SrCu2GeS4 (P3221) was studied in PBEsol, where its calculated bandgap equals 1.15 eV. In experiments on SrCu2GeS4 (trigonal), the band gap is 2.8 eV. Within PBEsol, ScZr3Cu4 (I4/mmm) (I4/mmm order with 50% unlike pairs) is found to have a DOS near EF (about ±0.4 eV) of 1.103 states/eV per atom and a total-energy difference E − E(ordered P4/mmm) of 8.658 meV atom⁻¹. ordered K0.25Li0.75HSe (P2, No. 3) was studied in DD-r2SCANH, where its calculated minimum direct band gap equals 5.071 eV. Within PET-OMat-S+D3(BJ) (machine-learned potential), Bi1 In1 Te3 (R3m, No. 160) is found to have an atomic volume of 31.7 A^3/atom. ordered Mg0.6Hg0.4S0.2Te0.8 (R3m, No. 160) (+2% [1-100] uniaxial strain) was studied in r2SCAN, where its E(ε) − E(0) equals 1.640 meV atom⁻¹ and its σ_uniaxial (tensile > 0) equals 0.827 GPa. S1 Se5 Sn1 Ti2 (P3m1, No. 156) was studied in rev-vdW-DF2, where its enthalpy of formation equals -0.89 eV atom⁻¹. Be1 Cu2 Ge1 S4 (I-4, No. 82) (-1.5% biaxial (001) strain at constant perpendicular cell length) was studied in GW (G0W0 from r2SCAN), where its absorption edge at α = 10 μm⁻¹ equals 2.744 eV, its power reflection coefficient at 589 nm equals 24.63 %, its refractive index n (λ = 589 nm) equals 2.971, its optical extinction coefficient at a wavelength of 589 nm equals 0.001, its refractive index n (λ = 193 nm) equals 2.777 and its optical extinction coefficient at a wavelength of 193 nm equals 1.732. Within HSE12s, In4Ga2AlAs7 (C2) is found to have a calculated minimum direct band gap of 1.032 eV.